Computed values

r2SCAN+rVV10//rev-vdW-DF2 run on SiI3CH3 bound to the Si-terminated (210) face of TiSi (unit cell with b < c < a) (remark: the same calculation in rev-vdW-DF2 missed its lab check; an adsorbate has partly split; some starts fell apart, so it may be short-lived) finished: E_ads (negative if bound) = -1.87 eV, formation energy w.r.t. CH4(g) + SiH4(g) + HI(g) + H2(g) = -3.90 eV
PBEsol run on Hf-substituted perovskite CaTiO3 (5 Hf on Ti sites per 8 formula units), one quasi-random cell, stress-free, space group P1, pseudocubic axes a ≤ b ≤ c (remark: not checked against measurements) finished: lattice parameter a = 3.910 Å, b = 3.915 Å, c = 3.928 Å, unit-cell volume per formula unit (V/Z) = 60.10 Å³, avg. ∠M–X–M (X = anion linking MX₆ octahedra) = 148.1 deg, maximum lattice angle deviation from 90° = 1.7 deg
r2SCAN+rVV10 run on a-SiO2 (4.1 OH/nm²), tetrakis(dimethylamido)zirconium adsorbed on a full inhibitor layer of (dimethylamino)trimethylsilane (bound by SiMe3(NMe2) + H* → SiC3H9* + C2H7N; 2.8 per nm²), less one molecule per cell,, 1.45 nm² cell (remark: not checked against measurements; one patch of a glass that a learned potential made; the slab has a lower form) finished: ΔE_ads for the molecularly adsorbed state (negative = stable) = -0.77 eV
r2SCAN+rVV10 run on Mg and Hf co-doped wurtzite GaN (25% and 25% of cation sites, respectively), stress-free, one quasi-random Ga24Mg12Hf12N48 cell, uniform polarization reversal through the layered hexagonal structure (remark: not checked against measurements) finished: energy barrier for polarization reversal = 115.5 meV per formula unit, energy of the switched state relative to the initial state, with the dopant sites unchanged = -1.7 meV per formula unit, switched charge density along c divided by two (Ps) = 109.3 μC/cm2
PBEsol ΔSCF on r2SCAN geometries run on AlN (aluminum nitride), P on the Al site, charge 0, atom: N with 1 P at 1.78 Å and 3 Al at 1.91 to 1.97 Å, 1.8 Å from the defect (remark: such values missed their lab check) finished: N 1s BE shift vs. pristine crystal = 0.88 eV
r2SCAN with HSE06 band edges run on MgO (magnesium oxide), Pb on the Mg site (remark: such peaks were too low in GaN) finished: PL peak position for radiative electron capture by the +1 charge state = 2.25 eV
r2SCAN+rVV10 run on hydrogenated amorphous SiC with 42 atomic percent hydrogen (simulated as Si40C44H60), reaction Si-CH3 + H2O → Si-OH + CH4 of one molecule with one Si-CH3 bond, at one 1.88 Å bond picked as typical, with the attacked Si bonded to 4 C, and the leaving C to 3 H and 1 Si at angles of 106°, 108° and 120° to the bond, at the transition state (remark: the glass is a bond-switching model) finished: Bader atomic charge Q of the attacked silicon centre = 2.76 e, partial charge (Bader) on the leaving C = -0.57 e, Bader effective charge of the O atom originating from the molecule = -1.38 e, Bader charge of the transferred hydrogen = 0.58 e
r2SCAN run on TaRhTe4 [No. 31], r2SCAN structure, axes a < b < c (remark: without dispersion, so weakly bound layers or chains may lie too far apart; its Fermi surface is small, so slight doping could change this greatly) finished: average Fermi velocity = 2.70 ×10⁵ m/s
RPBE//rev-vdW-DF2 run on Al(C2H5)3 adsorbed on Al-terminated θ-CuAl2(001) precovered with 2.2 acac per nm², 1.83 nm² cell, acac: acetylacetonate (remark: the same calculation in rev-vdW-DF2 missed its lab check on clean surfaces; the surface itself rearranges; the layer rearranges into a higher form than its reference, and a lower one may exist; the layer has a lower arrangement that the search missed) finished: E_ads (negative if bound) = 1.15 eV
ωB97M-V//ωB97X-D3(BJ) run on gas-phase electron-impact dissociative ionization WH2Cl4 + e⁻ → H⁺ + WHCl4 + 2e⁻ (remark: not checked against measurements) finished: minimum energy thermochemically required for the reaction at 0 K = 15.32 eV
r2SCAN run on RhSi [P213], free-standing 0.81 nm thick (111) film, 12 atomic layers, unlike faces with the top one Rh-terminated and cut 0.81 Å above the next Si layer, 300 K, current along [10-1], by projection on atomic spheres (remark: very sensitive to the Fermi level) finished: proportion of the total ballistic conductance G_bal in atomic plane 1 from the top (a plane of rhodium) = 6.3 %, proportion of the total ballistic conductance G_bal in atomic plane 2 from the top (a plane of silicon) = 3.0 %, proportion of the total ballistic conductance G_bal in atomic plane 3 from the top (a plane of rhodium) = 15.8 %, proportion of the total ballistic conductance G_bal in atomic plane 4 from the top (a plane of silicon) = 0.6 %, proportion of the total ballistic conductance G_bal in atomic plane 5 from the top (a plane of rhodium) = 6.0 %, proportion of the total ballistic conductance G_bal in atomic plane 6 from the top (a plane of silicon) = 2.5 %
rev-vdW-DF2 run on CH3C(CH)O/RuAl(100) (Al-terminated) finished: shortest C-Al distance (adsorbate C, surface Al) = 1.96 Å, shortest O-Al distance (adsorbate O, surface Al) = 1.78 Å, adsorbate C–H bond length = 1.10 Å, d_max(C-C) within the adsorbate = 1.50 Å, adsorbate C–O bond length = 1.35 Å
transition-state theory on rev-vdW-DF2//r2SCAN+rVV10 (no better than guessing on published processes) run on clean C54-TiSi2(001) relative to a-SiO2 with a surface coverage of 4.1 OH nm⁻², initial uptake of tricarbonyl(trimethylenemethane)ruthenium after the inhibitor butanal (100 Pa; a full layer wherever it stays), precursor at 10 Pa (remark: this method missed its lab check on sticking probabilities; first steps on ideal surfaces, not a film's selectivity; one patch of a glass that a learned potential made; the limits are for a further step that takes 1 s or no time; the reference surface relaxed to a lower form; the slab has a lower form; this approach missed its lab check on selectivity; uptake on TiSi2(001) is rough) finished: log₁₀ of uptake rate on TiSi2(001) over SiO2 (lower limit, 250 °C) = -16.9, upper estimate of the log10 relative uptake rate, TiSi2 (001) versus SiO2, at 250 °C = -14.5
r2SCAN-D4//ωB97X-D3(BJ) run on reactant complex of the gas-phase ligand exchange SiH3N(CH3)2 + Zn(C2H5)2 → SiH3CH2CH3 + Zn(N(CH3)2)(C2H5), singlet (remark: not checked against measurements) finished: enthalpy change from the free reactants at 298 K = -30.6 kJ/mol
HSE06 run on sapphire (alumina), vacancy–C complex (V_O–C_O), in its lowest form at each charge (remark: its two charges lie on unlike sites or axes; not checked against measurements) finished: transition level ε(2+/+) measured from the VBM = 2.87 eV, pressure dependence of the (+2/+1) level above EV, d(ET − EV)/dP = 21 meV/GPa, pressure coefficient of the (+2/+1) transition level relative to the conduction band, as depth below the CBM = 31 meV/GPa
r2SCAN run on GaN (gallium nitride), vacancy–In complex (V_N–In_Ga), net spin 0 μB at charge +1 and 1 μB at charge 0 (remark: one charge would lose its carrier to a band) finished: ΔQ (+1/0) = 2.56 amu^½ Å, maximum ionic displacement between the +1 and 0 charge states = 0.14 Å